Pb₈Au₃AgCa₄ (space group I4̄2m, tetragonal)
functional: r²SCAN
average volume per atom: 26.5 Å³/atom

Zr₂TiHfO₂ (space group Pm, monoclinic)
functional: PBEsol
average volume per atom: 14.6 Å³/atom

Ni3In (space group P63/mmc)
functional: PET-OMat-S (machine-learned potential)
average volume per atom: 13.0 Å³/atom

ScZrInGa (space group P4mm)
functional: PET-MAD-S 1.6 (machine-learned potential)
average volume per atom: 20.3 Å³/atom

Ti3WSi4 (space group Pmmm)
functional: r²SCAN
average volume per atom: 14.4 Å³/atom

In4AlP3Sb2 (space group Imm2)
functional: HSE06
average volume per atom: 28.0 Å³/atom

In₃AlZn₂Si₂N₈ (space group C2, monoclinic)
functional: SevenNet-0+D3(BJ) (machine-learned potential)
average volume per atom: 12.3 Å³/atom

LaNa₂SbTe₂S₂ (space group P2/m, monoclinic)
functional: r²SCAN
average volume per atom: 29.3 Å³/atom

Au₃Rb₂CsAs₂ (space group C2/m, monoclinic)
functional: N12
average volume per atom: 30.7 Å³/atom

Mn3Sn2 (space group R-3m)
functional: MACE-MPA-0 (machine-learned potential)
remark: not the ground state
average volume per atom: 17.3 Å³/atom

Mg₂ZnNb₃ (space group P4/mmm, tetragonal)
functional: PBEsol
average volume per atom: 17.5 Å³/atom

CoMo₃ (space group Pm3̄n, cubic)
functional: PET-OMat-S (machine-learned potential)
average volume per atom: 14.5 Å³/atom

Ga₅N₂As₂Sb (space group Cm, monoclinic)
functional: PET-OMAD-S (machine-learned potential)
average volume per atom: 18.2 Å³/atom

Sc₂YGdO₆ (space group Pmn2₁, orthorhombic)
functional: r²SCAN
average volume per atom: 12.4 Å³/atom

VPd2Cu (space group P4/mmm)
functional: vdW-DF3-opt1
average volume per atom: 13.5 Å³/atom

Cr₃Nb₃Ta (space group P6mm, hexagonal)
functional: HISS
average volume per atom: 15.1 Å³/atom

Au₂RbPSe₄ (space group I222, orthorhombic)
functional: r²SCAN+D3(BJ)-ATM
average volume per atom: 28.6 Å³/atom

Ni₃Pt₆WMo₂ (space group Cmmm, orthorhombic)
functional: r²SCAN+rVV10
average volume per atom: 13.9 Å³/atom

Ga₂Y₂S (space group C2/m, monoclinic)
functional: PET-MAD-S 1.6 (machine-learned potential)
average volume per atom: 21.2 Å³/atom

TiZrSrBaO₆ (space group F4̄3m, cubic)
functional: LAK
average volume per atom: 13.7 Å³/atom

Cu₆Y₆Te₂Se (space group P6̄2m, hexagonal)
functional: PET-OMAD-S (machine-learned potential)
average volume per atom: 21.9 Å³/atom

Ge₃C₂ (space group Imm2, orthorhombic)
functional: r²SCAN
average volume per atom: 13.7 Å³/atom

vanadium digermanide (space group P6₂22, hexagonal)
functional: PBEsol
average volume per atom: 14.2 Å³/atom

SrPd2SnAs (space group Fmm2)
functional: PBEsol
average volume per atom: 21.3 Å³/atom